InGaAsSb [R3m] by DFT-LDA -> average volume per atom 27.6 Å3/atom
rhombohedral AlInO₃ [R3c, #161] by r2SCAN meta-GGA -> average volume per atom 10.2 Å3/atom
orthorhombic Co₂Ni₂Pd₃Pt [Amm2, #38] by PET-OMat-S (machine-learned potential) -> average volume per atom 13.3 Å3/atom
Zn3Cd2S3Se2 [Cm] by PET-OMat-S (machine-learned potential) -> average volume per atom 23.8 Å3/atom